First-principles data

1. orthorhombic ZnAg$_{2}$GeSe$_{3}$Te [Amm2, orthorhombic]: PET-OMAD-S (machine-learned potential) shear modulus (Hill average) 13.08 GPa, Young's modulus (Hill average) 36.14 GPa, highest zone-centre vibration of the computed cell 252.7 cm⁻¹, energy relative to the Cm order 23.03 meV/atom, Poisson's ratio (Hill average) 0.381, longitudinal speed of sound in a polycrystal 3.423 km/s
2. orthorhombic Pt$_{6}$MnLi$_{5}$ [Immm, orthorhombic]: SevenNet-0 (machine-learned potential) (remark: not the ground state) shear modulus (Hill average) 42.29 GPa, Young's modulus (Hill average) 112.4 GPa, Poisson's ratio (Hill average) 0.328, longitudinal speed of sound in a polycrystal 3.665 km/s, transverse speed of sound in a polycrystal 1.853 km/s, elastic Debye temperature 255.7 K
3. Pt2Pb3 [P-3m1]: PET-OMat-S (machine-learned potential) shear modulus (Hill average) 13.35 GPa, Young's modulus (Hill average) 37.39 GPa, elastic constant C11 87.49 GPa, elastic constant C12 60.80 GPa, elastic constant C13 55.90 GPa, elastic constant C33 62.23 GPa
4. cubic Ga$_{2}$Ti$_{6}$Se [Fm-3m, cubic]: hybrid DFT (HSE06) shear modulus (Hill average) 50.53 GPa, Young's modulus (Hill average) 132.3 GPa, elastic constant C11 181.4 GPa, elastic constant C12 82.79 GPa, elastic constant C44 51.37 GPa, Poisson's ratio (Hill average) 0.309
5. orthorhombic HMnOI [Cmc2$_{1}$, orthorhombic]: SevenNet-l3i5 (machine-learned potential) shear modulus (Hill average) 15.49 GPa, Young's modulus (Hill average) 38.89 GPa, highest zone-centre vibration of the computed cell 3448 cm⁻¹, Poisson's ratio (Hill average) 0.255, longitudinal speed of sound in a polycrystal 3.159 km/s, transverse speed of sound in a polycrystal 1.810 km/s
6. orthorhombic HfBa$_{2}$STe$_{2}$Se [Immm, orthorhombic]: PET-MAD-S 1.6 (machine-learned potential) shear modulus (Hill average) 25.27 GPa, Young's modulus (Hill average) 64.08 GPa, Poisson's ratio (Hill average) 0.268, longitudinal speed of sound in a polycrystal 3.651 km/s, transverse speed of sound in a polycrystal 2.056 km/s, elastic Debye temperature 213.4 K
7. tetragonal Sr2LiAuO4 [No. 123]: DFT (PBEsol) shear modulus (Hill average) 50.81 GPa, Young's modulus (Hill average) 129.8 GPa, Poisson's ratio (Hill average) 0.277, longitudinal speed of sound in a polycrystal 4.959 km/s, transverse speed of sound in a polycrystal 2.753 km/s
8. rhombohedral RhKS$_{2}$ [R3m, rhombohedral]: PET-OMAD-S (machine-learned potential) shear modulus (Hill average) 35.12 GPa, Young's modulus (Hill average) 90.25 GPa, elastic constant C11 134.5 GPa, elastic constant C12 53.64 GPa, elastic constant C13 41.30 GPa, elastic constant C33 98.52 GPa
9. monoclinic CsH$_{3}$Cd$_{2}$S$_{2}$O$_{10}$ [C2/m, monoclinic], lattice parameters set to CsH$_{3}$Cu$_{2}$S$_{2}$O$_{10}$ values: DFT (r2SCAN) shear modulus (Hill average) 18.98 GPa, Young's modulus (Hill average) 48.90 GPa, Poisson's ratio (Hill average) 0.288, longitudinal speed of sound in a polycrystal 3.851 km/s, transverse speed of sound in a polycrystal 2.101 km/s
10. orthorhombic BiLa$_{4}$As$_{2}$Te [Imma, orthorhombic]: PET-OMat-S (machine-learned potential) shear modulus (Hill average) 30.44 GPa, Young's modulus (Hill average) 77.57 GPa, highest zone-centre vibration of the computed cell 154.0 cm⁻¹, energy relative to the P2/m order 30.37 meV/atom, Poisson's ratio (Hill average) 0.274, longitudinal speed of sound in a polycrystal 3.839 km/s
11. orthorhombic Ni$_{4}$VHfSi$_{4}$ [Cmmm, orthorhombic]: MACE-MPA-0 (machine-learned potential) shear modulus (Hill average) 73.03 GPa, Young's modulus (Hill average) 189.3 GPa, Poisson's ratio (Hill average) 0.296, longitudinal speed of sound in a polycrystal 5.874 km/s, transverse speed of sound in a polycrystal 3.161 km/s, elastic Debye temperature 445.7 K
12. orthorhombic PtAg$_{2}$Sr [Cmcm, orthorhombic]: PET-OMat-S (machine-learned potential) shear modulus (Hill average) 21.27 GPa, Young's modulus (Hill average) 56.77 GPa, Poisson's ratio (Hill average) 0.335, longitudinal speed of sound in a polycrystal 3.071 km/s, transverse speed of sound in a polycrystal 1.530 km/s, elastic Debye temperature 180.3 K
13. cubic MnCr$_{4}$AgSe$_{8}$ [F-43m, cubic]: PET-OMat-S (machine-learned potential) shear modulus (Hill average) 22.34 GPa, Young's modulus (Hill average) 60.38 GPa, elastic constant C11 90.30 GPa, elastic constant C12 56.45 GPa, elastic constant C44 26.90 GPa, Poisson's ratio (Hill average) 0.351
14. FrAg2CuSe2 [C2/m]: PET-MAD-S 1.6 (machine-learned potential) (remark: doubtful: it relaxed to a cell whose proportions differ from the given one's by over 8%) shear modulus (Hill average) 6.54 GPa, Young's modulus (Hill average) 16.86 GPa, Poisson's ratio (Hill average) 0.289, longitudinal speed of sound in a polycrystal 1.994 km/s, transverse speed of sound in a polycrystal 1.087 km/s, elastic Debye temperature 112.5 K
15. trigonal InNbTaC [P-3m1, trigonal]: MACE-MPA-0 (machine-learned potential) shear modulus (Hill average) 82.99 GPa, Young's modulus (Hill average) 213.8 GPa, elastic constant C11 294.0 GPa, elastic constant C12 107.4 GPa, elastic constant C13 109.6 GPa, elastic constant C33 270.8 GPa
16. cubic neptunium monosulfide [Pm-3m, cubic]: MACE-MPA-0 (machine-learned potential) shear modulus (Hill average) 32.56 GPa, Young's modulus (Hill average) 88.20 GPa, elastic constant C11 166.3 GPa, elastic constant C12 68.41 GPa, elastic constant C44 24.64 GPa, Poisson's ratio (Hill average) 0.354
17. Ni4ZnO8 [R-3m]: CHGNet 0.3.0 (machine-learned potential) shear modulus (Hill average) 31.66 GPa, Young's modulus (Hill average) 82.72 GPa, elastic constant C11 156.9 GPa, elastic constant C12 55.76 GPa, elastic constant C13 36.48 GPa, elastic constant C33 95.23 GPa
18. Ca3MgZn2N2P2 [Pm]: PET-OMat-S (machine-learned potential) shear modulus (Hill average) 24.16 GPa, Young's modulus (Hill average) 63.98 GPa, Poisson's ratio (Hill average) 0.324, longitudinal speed of sound in a polycrystal 5.232 km/s, transverse speed of sound in a polycrystal 2.671 km/s, elastic Debye temperature 340.6 K
19. orthorhombic Be$_{3}$Cd$_{2}$S$_{3}$Se$_{2}$ [Imm2, orthorhombic]: PET-OMAD-S (machine-learned potential) shear modulus (Hill average) 33.02 GPa, Young's modulus (Hill average) 85.97 GPa, Poisson's ratio (Hill average) 0.302, longitudinal speed of sound in a polycrystal 5.131 km/s, transverse speed of sound in a polycrystal 2.733 km/s, elastic Debye temperature 340.6 K
20. tetragonal HfCoMnSi$_{2}$ [I-4m2, tetragonal]: MACE-MPA-0 (machine-learned potential) (remark: doubtful: it relaxed to a cell whose proportions differ from the given one's by over 8%) shear modulus (Hill average) 82.98 GPa, Young's modulus (Hill average) 213.1 GPa, elastic constant C11 236.1 GPa, elastic constant C12 116.0 GPa, elastic constant C13 131.6 GPa, elastic constant C33 250.5 GPa
21. trigonal LiGeBiTe$_{3}$ [P3m1, trigonal]: rev-vdW-DF2 shear modulus (Hill average) 19.84 GPa, Young's modulus (Hill average) 49.75 GPa, elastic constant C11 68.04 GPa, elastic constant C12 19.26 GPa, elastic constant C13 20.64 GPa
22. BaLaFeSnO6 [Pc], on the lattice of SrLaFeSnO6: DFT (PBEsol) shear modulus (Hill average) 73.15 GPa, Young's modulus (Hill average) 193.3 GPa, largest spin moment on one atom 3.850 μB, Poisson's ratio (Hill average) 0.322, longitudinal speed of sound in a polycrystal 6.232 km/s, transverse speed of sound in a polycrystal 3.196 km/s
23. VNi2Ga [P4/mmm]: MACE-MPA-0 (machine-learned potential) shear modulus (Hill average) 64.99 GPa, Young's modulus (Hill average) 172.5 GPa, elastic constant C11 226.9 GPa, elastic constant C12 121.4 GPa, elastic constant C13 143.8 GPa, elastic constant C33 224.9 GPa
24. monoclinic Ga$_{3}$Ag$_{5}$ [C2/m, monoclinic]: PET-OMat-S (machine-learned potential) shear modulus (Hill average) 9.29 GPa, Young's modulus (Hill average) 26.70 GPa, Poisson's ratio (Hill average) 0.437, longitudinal speed of sound in a polycrystal 3.086 km/s, transverse speed of sound in a polycrystal 1.030 km/s, elastic Debye temperature 133.8 K